We ran HSE06 on ZrSeS (P-4m2) (+1% uniaxial strain along [100], other dimensions held) and found that its calculated band gap is 0.76 eV. In experiments on ZrSeS (P-3m1), the band gap is 1.46 eV (single crystal, n-type, approximate).
We ran LDA on cubic CuFe3O (No. 221) and found that its calculated band gap is 0.00 eV.
When bcc tin (No. 229) (at 4.5 GPa) is calculated with HSE06, the calculated band gap is 0.00 eV. As measured, Sn (α) at ambient pressure has a band gap of 0.0 eV (300 K, direct).
When dolomite (C2CaMgO6) is calculated with GW (G₀W₀@PBEsol), the calculated band gap is 8.34 eV.
We ran PBEsol on Li2HgBr4 (I-4) and found that its calculated band gap is 2.42 eV.
When HfTa2VC3 (R3m) (+1% biaxial strain in the (0001) plane) is calculated with PBEsol+DMFT, the calculated band gap is 0.00 eV.
We ran HSE06 on Mn3ZnC2 (P63/mmc) (no spin) and found that its calculated band gap is 0.00 eV.
We ran r2SCAN on rhombohedral B3Fe2Ir (No. 155) and found that its calculated band gap is 0.00 eV.
We ran HSE06 on hexagonal MoNi7 (No. 187) (-1% biaxial strain in the (0001) plane) and found that its calculated band gap is 0.00 eV.
We ran HSE06 on triclinic ScSe4Tl2Y (No. 1) (remark: doubtful: the k-points may have missed a band edge, or a crossing of bands) and found that its calculated band gap is 1.47 eV.
We ran HSE06+D3(BJ) on Li2SnBr6 (P-31m) and found that its calculated band gap is 2.72 eV.
When monoclinic Bi2InSbTe6 (No. 6) is calculated with r2SCAN0, the calculated band gap is 1.06 eV.
When monoclinic Al8C2OS7 (No. 8) (+1.5% biaxial strain in the (010) plane) is calculated with PBEsol, the calculated band gap is 1.84 eV.
When Ga3Al2N4P (R3m) is calculated with r2SCAN, the calculated band gap is 0.00 eV.
We ran DSH on triclinic C18H12ClN3O3 (No. 2) (at 2 GPa) and found that its calculated band gap is 3.86 eV.
When orthorhombic S4SnZr (No. 44) (on the lattice of ZrSnSe4) is calculated with LDA, the calculated band gap is 1.14 eV.
When orthorhombic CuSi (No. 71) is calculated with optB88-vdW, the calculated band gap is 0.00 eV.
When RuO4 (C2/c) (at 1 GPa) is calculated with GW (G₀W₀@r2SCAN), the calculated band gap is 5.30 eV.
We ran evGW@r2SCAN on trigonal SiSn (No. 164) (+2% uniaxial strain along [11-20], other dimensions held) (remark: doubtful) and found that its calculated band gap is 0.63 eV.
When trigonal Cu2GeS4Sr (No. 154) is calculated with HSE06, the calculated band gap is 2.42 eV. In experiments on Cu2GeS4Sr (trigonal), the band gap is 2.8 eV.
We ran vdW-DF-cx on trigonal S8Sn3V (No. 156) and found that its calculated band gap is 0.00 eV.
We ran WC on MgCdSe2 (P3m1) and found that its calculated band gap is 1.26 eV.
We ran GW (G₀W₀@r2SCAN) on rhombohedral O6Sc2SnZn (No. 146) and found that its calculated band gap is 5.01 eV.
We ran HSE06 on rhombohedral Al2BGa2P5 (No. 160) (R3m order with 43% unlike pairs) and found that its calculated band gap is 1.76 eV.